DFT results

Compound; Symmetry; System; Theory; Remark; Result
Cu(CF3C(O)CC(CF3)O) adsorbed on Al/Cu-terminated η2-CuAl(001) (axes b < c < a); -; -; rev-vdW-DF2; -; "shortest Cu–Al bond length between adsorbate and surface 2.41 Å; minimum Cu(ads)-Cu(surf) bond distance 2.53 Å; shortest O–Al bond length between adsorbate and surface 1.84 Å; shortest C–Al bond length between adsorbate and surface 2.11 Å; longest O-C bond length in the adsorbate 1.34 Å; largest C-C bond length inside the adsorbate 1.53 Å"
bare Ru(0001) surface; -; one impact of a neutral 5 eV Cl atom, at normal incidence, aiming point 0.1 Å from the highest Ru atom, line of incidence 0.10 Å from surface Ru and 1.48 Å from Ru at a depth of 2.0 Å, substrate at 0 K, depths relative to the highest substrate atom, positive into the substrate; r2SCAN molecular dynamics; one trajectory, not a mean; "increase in potential energy at t = 1.3 fs -1.75 eV; increase in potential energy at t = 11.4 fs -2.84 eV; increase in potential energy at t = 20.8 fs -3.22 eV; increase in potential energy at t = 32.2 fs 3.17 eV; increase in potential energy at t = 38.4 fs -1.20 eV; increase in potential energy at t = 55.9 fs 0.71 eV"
hexagonal GaN; -; manganese substitutional on gallium paired with an aluminum substitutional on gallium, charge 0, spin 2, about Cs symmetry, nucleus: Ga with 4 N at 1.94 to 1.95 Å, 3.2 Å from the atom with the most spin, mean of 2 alike; r2SCAN on HSE06 geometries; "the isotropic part lacks core polarization; in a test radical the isotropic part was over 25% off the all-electron value"; "isotropic hyperfine parameter a(⁶⁹Ga) 20.3 MHz; Ga-69 dipolar hyperfine constant A_dip (A∥ = A_iso + 2A_dip) 1.34 MHz"
reaction WH2Cp2(g) + 4/3 (CH3)2NNH2(g) → W(s) + 2 cyclo[CH2CH2CH2CHCH](g) + 4/3 CH3NCH2(g) + 2/3 N2(g); -; -; ωB97M(2) with measured sublimation enthalpies; the same calculation in ωB97M-V missed its lab check; Δ_rH(298 K) -1.51 eV
a-In–Ga–Zn–O with cation ratio In:Ga:Zn = 2:3:1; -; O atom (bonded to 2 In and 1 Ga at 1.81 to 2.18 Å), quenched, defect-free, sample ID 7; HSE06 on r2SCAN geometries; "such values missed their lab check; a learned potential made the glass"; ¹⁷O quadrupole coupling C_Q (eQV_zz/h) 4.87 MHz
hydroxylated monoclinic HfO2 (001) surface with a bridging-OH density of 7.6 nm⁻²; -; recoil ejection of H from the surface, H knocked outward at 0° to the surface normal, no atom higher, 1 H-O bond to the substrate, 1.06 nm² supercell at 0 K; r2SCAN molecular dynamics; "not checked against measurements; a weaker kick sends it skimming sideways, and might free it in the end; from the kinematics of one elastic head-on hit from behind, so not a sputtering threshold"; "kinematic minimum of the He ion energy for producing the threshold recoil 9.83 eV; kinematic minimum of the Ne ion energy for producing the threshold recoil 34.9 eV; kinematic minimum of the Ar ion energy for producing the threshold recoil 65.8 eV; kinematic minimum of the Kr ion energy for producing the threshold recoil 134 eV; kinematic minimum of the Xe ion energy for producing the threshold recoil 209 eV; electron energy E_e required to produce the threshold recoil in a head-on elastic collision 2.90 keV"
a-In–Ga–Zn–O with cation ratio In:Ga:Zn = 5:1:6; -; "Zn atom (with a share of the trapped electrons; neighbours O at 1.92, 2.03 and 2.11 Å; nearest metal In at 2.56 Å; 1.76 Å from the defect) at an O vacancy with one H 3.7 Å away (charge -1; as H on metal; the missing O was bonded to 2 In and 2 Zn; the metals nearest to the vacant site are Zn at 1.8 Å, In at 2.0 Å, Zn at 2.3 Å, In at 2.7 Å and In at 3.4 Å)"; r2SCAN meta-GGA; "not checked against measurements; a learned potential made the glass; it may ionize in a larger cell; metals trap two of the electrons, and in HSE06 such forms are almost never as stable as charge +1; without the cell's charged background, about 0.2 eV higher per unit of positive charge; with the core hole its sign may differ"; "Zn 1s XPS binding energy shift (initial-state approximation) referenced to the mean of all Zn sites in the defect-free film 0.63 eV; initial-state Zn 1s core-level shift (CLS) from the same atom's binding energy in the pristine structure 0.62 eV"
SiH2(GeH3)-GeH3 + HO2⁻ reaction in aqueous solution (Si–Ge bond oxidation, SiGe cluster model); -; explicit solvation by 4 extra waters, 1 molar etchant, oxidation in more than one elementary step; ωB97M-V/SMD//B3LYP-D4; this method missed its lab check; "Gibbs free energy of the reactant complex relative to the separated reactants at 25 °C 19.7 kJ/mol; Gibbs free energy change at 25 °C from the separated reactants to transition state 1 (Si-O bond-forming step) 34.6 kJ/mol; Gibbs energy of the addition intermediate at 25 °C measured from the isolated reactants 17.3 kJ/mol; relative free energy ΔG of transition state 2 (H transfer accompanying Ge–O formation and rupture of Si–Ge and O–O) at 25 °C with the separated reactants taken as zero 50.1 kJ/mol; product-complex free energy at 25 °C, referenced to the free reactants -416.9 kJ/mol"
the aqueous cleavage of the Ge-Ge bond of GeH2(OH)-GeH3 (a cluster model of germanium) by water (helped by NH3); -; 3 further explicit waters, etchant at 1 mol/L, associative path; ωB97M-V/SMD//B3LYP-D4; this method missed its lab check; "electronic energy of the pre-reaction complex with respect to the separated reactants -32.5 kJ/mol; electronic energy of TS1 (Ge–O bond formation and H transfer) relative to the separated reactants 3.0 kJ/mol; electronic energy of adduct IM1 with respect to the separated reactants -1.9 kJ/mol; ΔE_el(TS2, Ge–Ge cleavage) vs. separated reactants 39.1 kJ/mol; ΔE_elec of INT2 (bond broken, new group on the center) vs. separated reactants 27.6 kJ/mol; electronic energy of the third saddle point (H transfer) relative to the separated-reactant limit 66.1 kJ/mol"
a Ge vacancy near the interface of SiO2 on Ge(001); -; 3.4 Å into the Ge from interface 1, at a site bonded to 4 Ge; TASK; "one site in one model; not converged with the cell's size; the same calculation in HSE06 missed its lab check"; "defect effective U parameter centered on charge state -2 0.62 eV; defect effective U parameter centered on charge state -3 0.33 eV"
single layer of MoS2; -; one impact of a neutral 50 eV Ar atom, incidence angle 75° from the surface normal, impact parameters 1.18 and 0.63 Å to two top-layer S atoms, slab at 0 K, depth measured from the topmost host atom, positive inward; r2SCAN molecular dynamics; one trajectory, not a mean; "distance between the projectile and the closest atom at time 0.8 fs 3.77 Å; distance between the projectile and the closest atom at time 5 fs 3.49 Å; distance between the projectile and the closest atom at time 9.2 fs 3.33 Å; distance between the projectile and the closest atom at time 13.4 fs 3.29 Å; distance between the projectile and the closest atom at time 17.6 fs 3.37 Å; distance between the projectile and the closest atom at time 21.8 fs 3.00 Å"
Ta2N; P-3m1; free-standing 0.47 nm thick (01-11) film, 6 atomic layers, both faces Ta-terminated and cut 0.18 Å above the next N layer, 300 K, current along [2-1-10]; RPBE on rescaled r2SCAN geometries; not checked against measurements; "ballistic Landauer conductance per unit width at μ − E_F = -0.2 eV 2.60 G₀/nm; ballistic Landauer conductance per unit width at μ − E_F = -0.1 eV 2.92 G₀/nm; ballistic Landauer conductance per unit width at μ − E_F = +0.1 eV 4.05 G₀/nm; ballistic Landauer conductance per unit width at μ − E_F = +0.2 eV 4.50 G₀/nm"